{"compound": "Q³ α-cristobalite SiO2(101) surface (4.9 SiOH nm⁻²)", "system": "band of the Si-O stretch of O bonded to Ru and Si (one mode per cell) at the reacting site before the step O-Ru(C5H5)(CO)2* + H2O → O-Ru(OH)(CO)2* + CpH (earlier: RuCpEt(CO)2 binds at O-H and loses Et as C2H6), simulation cell of 1.6 nm²", "method": "r2SCAN+rVV10", "mean length of the stretching bonds [Å]": 1.601, "Cartesian force constant between the bond's two atoms (along the bond) [eV/Å²]": 29.4}
{"compound": "monoclinic HfO2(-111) hydroxylated to 2.3 bridged and 2.3 terminal OH groups/nm²", "system": "surface O atom (bonded to Hf, and to Hf of the adsorbate; level with the adsorbate-free surface's top heavy atom) beside the adsorbed product of the step O-H* + O-Hf(OtBu)3* → (O)2Hf(OtBu)2* + tBuOH (earlier: Hf(OtBu)4 binds at O-H and loses OtBu as tBuOH), adsorbate coverage of 0.76 per nm²", "method": "HSE06 ΔSCF on r2SCAN+rVV10 geometries", "remark": "its lab check passed, but had no case like this; the product may have lower forms", "core-level O 1s binding energy (from the vacuum level of the adsorbate-free surface, calibrated to one measured line) [eV]": 534.46, "core-level O 1s binding-energy shift (relative to the substrate's own line) [eV]": -0.73}